First-principles data

formula  space group  system  theory  remark  result
tetragonal CdPdZr₄  P4/mmm, tetragonal  -  DFT-PBEsol  -  net magnetic moment μ 0.00 μB/atom
tetragonal Sr₂Cs₃Br₇  I4/mmm, tetragonal  -  an estimate of Ce³⁺'s light (r2SCAN+U ΔSCF and a learned potential's force constants, scaled to measurement)  in a strongly distorted host  estimated photon energy of 5d → 4f emission from trivalent cerium 3.34 eV
(001) tetragonal NiHfSi₂ surface  P4/nmm, tetragonal  spin-paired calculation  DFT-r2SCAN  -  surface energy 1.84 J/m²
Nd2Rh4In3  C2/m  -  DFT-r2SCAN  -  shear modulus 32 GPa; modulus of elasticity in tension 89 GPa
tetragonal Ga₂SeS₂  I4₁md, tetragonal  -  G0W0 with spin-orbit coupling  -  theoretical Eg 3.98 eV
monoclinic NbTi₄C₄  C2/m, monoclinic  -  DFT-r2SCAN  -  net magnetic moment μ 0.00 μB/atom
tetragonal Zn₁₁Nd  I4₁/amd, tetragonal  -  RPBE  relaxed again to a volume 8% larger than its try's  hydrogen adsorption energy calculated with the RPBE functional -0.004 eV; ΔE_ads(CO) at the RPBE level -0.55 eV; H adsorption energy minus CO adsorption energy (RPBE) 0.55 eV
strontium hexaaluminate (SrAl₁₂O₁₉)  -  -  a search for hops corrected in HSE06 (with a learned potential, which alone relaxed some or all structures)  -  HSE06 migration barrier of interstitial H along the lowest-energy path 0.646 eV
(301) tetragonal AlRbTe₂ surface  I4/mcm, tetragonal  -  r2SCAN+rVV10  -  surface energy 0.37 J/m²
monoclinic CoNiCa₂Si₄O₁₂  C2, monoclinic  -  r2SCAN+U  -  maximum atomic magnetic moment μ_max 2.63 Bohr magnetons; saturation magnetic polarisation Js 0.00 T; min(E_non-FM) − EFM -2 meV per magnetic atom
SrZn2O3  Immm  -  DFT-HSE06  -  ΔHf -1.90 eV/atom
monoclinic In₅Lu₆SbO₁₈  Cm, monoclinic  -  r2SCANh  -  theoretical minimum direct band gap 2.38 eV; crystallographic density Dx 8.28 g cm⁻³; energy relative to the most stable decomposition products 81 meV/atom
Ag8BiZn16Ga7S32  I-42m  -  r2SCANh  -  ΔHf -0.80 eV/atom
rhombohedral Pd₈AgSe₁₅  R3, rhombohedral  -  r2SCAN+rVV10  -  incompressibility 97 GPa
rhombohedral In₁₅YCa₈O₃₂  R3̄m, rhombohedral  -  r2SCANh  -  theoretical Eg 3.51 eV
Sr16Co7GeTe8O48  P-1  -  r2SCAN+U  the magnetic order is undecided  net magnetic moment μ 0.04 μB/atom
rock-salt HfC  Fm-3m  (100) surface  RPBE  on (100), O next to Hf, H to C and Hf  activation barrier Ea for H₂O(ads) dissociation calculated with the RPBE functional 0.35 eV; RPBE transition-state energy for H₂O dissociation -0.02 eV
monoclinic GaTi₁₆Si₃₁  C2, monoclinic  -  DFT-PBEsol  -  shear modulus 118 GPa; modulus of elasticity in tension 281 GPa
(210) orthorhombic CoHfAs surface  Pnma, orthorhombic  -  DFT-r2SCAN  -  r²SCAN ΔE_ads(H) -0.86 eV; E_ads of OH (r2SCAN) -1.363 eV; difference in adsorption energy (H minus OH) at the r2SCAN level 0.50 eV
rhombohedral GaSc₃O₆  R3̄, rhombohedral  spin-paired calculation  DFT-r2SCAN  -  cell volume per atom 11.4 Å^3/atom
tetragonal Zn₃Pd₁₃  I4/mmm, tetragonal  -  DFT-r2SCAN  -  ΔHf -0.26 eV/atom
1T-TiTe2  P-3m1  (0001) surface  r2SCAN+rVV10  -  surface energy 0.19 J/m²
orthorhombic TcPbO₃  Imma, orthorhombic  -  DFT-r2SCAN  -  ΔHf -1.51 eV/atom
(201) tetragonal PdNi₂Hf₂ surface  P4/mbm, tetragonal  spin-paired calculation  DFT-r2SCAN  -  work function φ 3.97 eV